First-principles data

compound; case; theory; remark; result
splitting of surface-bound HCHO into surface-bound HCO and H on the rhodium (111) surface already carrying 1.9 cyclopentadienyl ligands per square nanometer; 1.57 nm² cell; RPBE//rev-vdW-DF2; -; "reaction barrier measured from the adsorbed reactant 0.13 eV; reverse activation barrier from the separately adsorbed products 0.59 eV"
H-elimination step cyclo[C(O)CCH2CHCCCH2CH2]* → cyclo[C(O)CCHCHCCCH2CH2]* + H* on an Ir(100) slab; -; optB88-vdW//rev-vdW-DF2; the same calculation in rev-vdW-DF2 missed its lab check; reaction barrier measured from the adsorbed reactant 0.74 eV
reaction CH3CH(CH3)OH* → CH3CH(CH3)O* + H* on Ru(0001) precovered with 1.3 DMPD per nm²; 1.59 nm² cell, dmpd: 2,4-dimethylpentadienyl; optB88-vdW//rev-vdW-DF2; the same calculation in rev-vdW-DF2 missed its lab check on clean surfaces' barriers; reaction barrier measured from the adsorbed reactant 0.64 eV
SiHCl3* dissociation to SiHCl2* + Cl* on the (112) face of Si-terminated tetragonal MoSi2 carrying 2.4 (CH3)3CN per nm²; 1.65 nm² cell; r2SCAN+rVV10//rev-vdW-DF2; "the same calculation in rev-vdW-DF2 missed its lab check on clean surfaces' barriers; the barrier may be too low, as DFT didn't follow the whole path"; "reaction barrier measured from the adsorbed reactant 1.55 eV; transition-state energy relative to the gas-phase reactant 1.19 eV"
SiH(CH3)3* → SiH(CH3)2* + CH3* on N(CH3)2-precovered Mo(110) (4.5 N(CH3)2/nm²); 1.12 nm² cell; RPBE//rev-vdW-DF2; "the layer rearranges into a higher form than its reference, and a lower one may exist; the barrier may be too low, as DFT didn't follow the whole path; the reactant is unbound in this method, so this means little"; reaction barrier measured from the adsorbed reactant 2.87 eV
dissociation of adsorbed cyclo[C(CH3)(SiCl)CHCHCHCH] into adsorbed cyclo[C(CH3)(Si)CHCHCHCH] and adsorbed Cl on the Si-terminated (210) surface of HfSi (cell axes ordered b < c < a); -; rev-vdW-DF2; this method missed its lab check; reaction barrier measured from the adsorbed reactant 0.25 eV
AlHF* → AlF* + H* on Al/Ru-terminated RuAl(110); -; optB88-vdW//rev-vdW-DF2; "the same calculation in rev-vdW-DF2 missed its lab check; the top lies below the separated reactants or products"; reaction barrier measured from the adsorbed reactant 0.04 eV
CH3CH(CH3)NCHCH3* → CH3CH(CH3)NCCH3* + H* step on a θ-CuAl2(101) slab with mixed Al/Cu termination; -; rev-vdW-DF2; this method missed its lab check; "reaction barrier measured from the adsorbed reactant 0.83 eV; transition-state energy relative to the gas-phase reactant -0.46 eV"
the reaction Al(acac)(CH3)2* → Al(CH3)2* + acac* on Pt(111); acac: acetylacetonate; optB88-vdW//rev-vdW-DF2; "the same calculation in rev-vdW-DF2 missed its lab check; a bond is so stretched that an adsorbate may be little more than its pieces; a reactant or product has no intact minimum; further bonds break past the saddle"; reaction barrier measured from the adsorbed reactant 0.68 eV
CH2CHCH2* → CH2CHCH* + H* on the Al-terminated Ni2Al3(10-11) surface; -; r2SCAN+rVV10//rev-vdW-DF2; the same calculation in rev-vdW-DF2 missed its lab check; reaction barrier measured from the adsorbed reactant 1.40 eV
reaction Co(acac)3* → Co(acac)2* + acac* on Co/Si-terminated CoSi(100) precovered with 5.1 Cl per nm²; 1.56 nm² cell, acac: acetylacetonate; optB88-vdW//rev-vdW-DF2; "the same calculation in rev-vdW-DF2 missed its lab check on clean surfaces' barriers; only an estimate, as no saddle converged"; "reaction barrier measured from the adsorbed reactant 1.22 eV; transition-state energy relative to the gas-phase reactant 0.27 eV"
reaction SiI* → I* + Si* on Si/Ti-terminated Ti5Si3(0001); -; r2SCAN+rVV10//rev-vdW-DF2; "the same calculation in rev-vdW-DF2 missed its lab check; run without spin, with rev-vdW-DF2's change with spin added; the program warned about an electronic state; the saddle is mainly another motion than the bond's breaking"; reaction barrier measured from the adsorbed reactant 0.61 eV
CH2CH* → CH2C* + H* on the Al-terminated NiAl(100) surface; -; rev-vdW-DF2; this method missed its lab check; reaction barrier measured from the adsorbed reactant 1.43 eV
elementary step SiH3N(CH3)2* → N(CH3)2* + SiH3* on the Si-terminated C54-TiSi2(111) slab bearing 8.8 additional Si adatoms per nm²; 1.36 nm² cell; r2SCAN+rVV10//rev-vdW-DF2; the same calculation in rev-vdW-DF2 missed its lab check on clean surfaces' barriers; "reaction barrier measured from the adsorbed reactant 0.61 eV; reverse activation barrier from the separately adsorbed products 0.90 eV; transition-state energy relative to the gas-phase reactant -0.37 eV"
the reaction SiH3CH3* → SiH2CH3* + H* on Ni-terminated δ-Ni2Si(100) (axes b < a < c) precovered with 2.9 CH2CHCH2 per nm²; 1.05 nm² cell; optB88-vdW//rev-vdW-DF2; "the same calculation in rev-vdW-DF2 missed its lab check on clean surfaces' barriers; the layer rearranges into a higher form than its reference, and a lower one may exist"; "reaction barrier measured from the adsorbed reactant 0.02 eV; reverse activation barrier from the separately adsorbed products 0.06 eV; transition-state energy relative to the gas-phase reactant -1.21 eV; change in transition-state energy from the clean surface, with both energies relative to the gas 0.25 eV"
Al(CH3)2Cl* ⟶ Al(CH3)Cl* + CH3* on Al/Co-terminated CoAl(110) with a prior CH3 areal density of 6.6 per nm²; 0.91 nm² cell; RPBE//rev-vdW-DF2; "the layer rearranges into a higher form than its reference, and a lower one may exist; an adsorbed state may be short-lived; the barrier may be too high, as the path starts above the reactants' lowest state; the saddle has no imaginary mode on a rigid slab; the reactant is unbound in this method, so this means little"; reaction barrier measured from the adsorbed reactant 1.04 eV
reaction Sc(Me-amd)Cp2* → Sc(Me-amd)(Cp)* + (Cp)* on Al/Sc-terminated Al3Sc(111) precovered with 10.3 Sc per nm²; 2.03 nm² cell, Me-amd: N,N'-dimethylacetamidinate; r2SCAN+rVV10//rev-vdW-DF2; "the same calculation in rev-vdW-DF2 missed its lab check on clean surfaces' barriers; may include the slab's own magnetism; the program warned about an electronic state; an adsorbate's ring lies on the surface, and has nearly left its metal; an adsorbed state may be short-lived; it may split as it lands; the path may rise further; only an estimate, as no saddle converged; the top lies below the separated reactants or products"; reaction barrier measured from the adsorbed reactant -0.06 eV
the reaction SiH3CH3* → CH3* + SiH3* on Si-terminated Mo3Si(110) precovered with 7.4 Br per nm²; 1.35 nm² cell; optB88-vdW//rev-vdW-DF2; the same calculation in rev-vdW-DF2 missed its lab check on clean surfaces' barriers; "reaction barrier measured from the adsorbed reactant 1.56 eV; transition-state energy relative to the gas-phase reactant 1.24 eV"
reaction Al(C2H5)2(MeCp)* → Al(C2H5)2* + (MeCp)* on Al-terminated D023-ZrAl3(110); -; optB88-vdW//rev-vdW-DF2; "the same calculation in rev-vdW-DF2 missed its lab check; a reactant or product has no intact minimum"; "reaction barrier measured from the adsorbed reactant 0.23 eV; transition-state energy relative to the gas-phase reactant -1.07 eV"
bond scission step SiH2I2* → SiHI2* + H* on the Ni/Si-terminated (111) facet of NiSi at an initial coverage of 5.2 I* per nm²; 1.16 nm² cell; RPBE//rev-vdW-DF2; "it may split as it lands; the layer rearranges into a higher form than its reference, and a lower one may exist; the reactant is unbound in this method, so this means little"; reaction barrier measured from the adsorbed reactant 1.68 eV
the reaction SiH3CH3* → CH3* + SiH3* on Si-terminated CoSi2(111) precovered with 3.4 (EtCp) per nm²; 1.49 nm² cell; r2SCAN+rVV10//rev-vdW-DF2; "the same calculation in rev-vdW-DF2 missed its lab check on clean surfaces' barriers; the layer has a lower arrangement that the search missed; only an estimate, as no saddle converged"; "reaction barrier measured from the adsorbed reactant 3.33 eV; transition-state energy relative to the gas-phase reactant 3.01 eV"
the reaction SiH2I2* → SiHI2* + H* on Ru/Si-terminated CsCl-type RuSi(110) precovered with 6.2 CO per nm²; 0.97 nm² cell; optB88-vdW//rev-vdW-DF2; "the same calculation in rev-vdW-DF2 missed its lab check on clean surfaces' barriers; it may split as it lands"; reaction barrier measured from the adsorbed reactant 0.52 eV
the reaction SiH2I2* → SiH2I* + I* on Si-terminated IrSi(011) (axes b < a < c) precovered with 2.5 CH2CHCH2 per nm²; 1.57 nm² cell; optB88-vdW//rev-vdW-DF2; "the same calculation in rev-vdW-DF2 missed its lab check on clean surfaces' barriers; it may split as it lands; the saddle is mainly another motion than the bond's breaking"; reaction barrier measured from the adsorbed reactant 0.80 eV
Hf(NH)F3* → HfNF3* + H* on Hf/N-terminated HfN(100); -; r2SCAN+rVV10//rev-vdW-DF2; "the same calculation in rev-vdW-DF2 missed its lab check; the barrier may be too low, as DFT didn't follow the whole path"; reaction barrier measured from the adsorbed reactant 1.49 eV
the reaction cyclo[CH(SiH3)CHCHCHCH]* → cyclo[CH(SiH2)CHCHCHCH]* + H* on Si-terminated ZrSi2(021) (axes c < a < b); -; optB88-vdW//rev-vdW-DF2; "the same calculation in rev-vdW-DF2 missed its lab check; the barrier may be too low, as DFT didn't follow the whole path"; "reaction barrier measured from the adsorbed reactant 0.59 eV; transition-state energy relative to the gas-phase reactant -0.74 eV"
the reaction AlH3(N(CH3)3)* → AlH2(N(CH3)3)* + H* on Al/Rh-terminated RhAl(110) precovered with 3.0 PF3 per nm²; 1.01 nm² cell; rev-vdW-DF2; this method missed its lab check on clean surfaces' barriers; "reaction barrier measured from the adsorbed reactant 0.05 eV; transition-state energy relative to the gas-phase reactant -2.98 eV; change in transition-state energy from the clean surface, with both energies relative to the gas 0.13 eV"
reaction SiCl* → Cl* + Si* on Si-terminated NbSi2(10-12) precovered with 3.9 N per nm²; 1.53 nm² cell; RPBE//rev-vdW-DF2; "the surface itself rearranges; the layer has a lower arrangement that the search missed; the search may have missed a lower arrangement of the layer"; reaction barrier measured from the adsorbed reactant 0.73 eV